Simulation summary

At the r²SCAN+rVV10 level, one Kr atom in Sc2O3 (amorphous) (solute at rest in its lowest-energy site in one amorphous cell, centred 0.8 Å from the nearest atom of the solute-free host, minimum solute–host separation r(Kr–O) = 2.69 Å) (remark: a learned potential made the glass; bonds of the glass change) shows a net atomic charge on Kr (Bader) of -0.01 e, a maximum displacement d_max of any glass atom of 1.89 Å, a host strain energy of 1.33 eV and a residual strain energy after gas removal of 0.20 eV. According to r²SCAN+rVV10, one Kr atom in a-Si:H supercell of composition H12Si108 (hydrogen atomic fraction 10%) (at one cell's bottleneck, in a ring of 11 Si atoms, centred 1.74 Å from the nearest atom of the undisturbed glass, closest contact Kr to H 2.46 Å, at the transition state) (remark: a learned potential made the glass; bonds of the glass change) has a net atomic charge on Kr (Bader) of -0.06 e, a maximum displacement d_max of any glass atom of 2.13 Å and a host strain energy of 2.75 eV. At the r²SCAN+rVV10 level, one Kr atom in amorphous HfAl2O5 (at one cell's lowest site, centred 0.84 Å from the nearest atom of the undisturbed glass, closest contact Kr to O 2.70 Å, at rest) (remark: a learned potential made the glass; bonds of the glass change) shows a net atomic charge on Kr (Bader) of 0.02 e, a maximum displacement d_max of any glass atom of 2.82 Å, a host strain energy of 0.77 eV and a residual strain energy after gas removal of 0.43 eV. According to r²SCAN+rVV10, one Kr atom in SnO2 (amorphous) (solute at rest in its lowest-energy site in one amorphous cell, centred 1.86 Å from the nearest atom of the solute-free host, minimum solute–host separation r(Kr–O) = 2.63 Å) (remark: a learned potential made the glass) has a net atomic charge on Kr (Bader) of 0.00 e, a maximum displacement d_max of any glass atom of 0.77 Å and a host strain energy of 1.21 eV.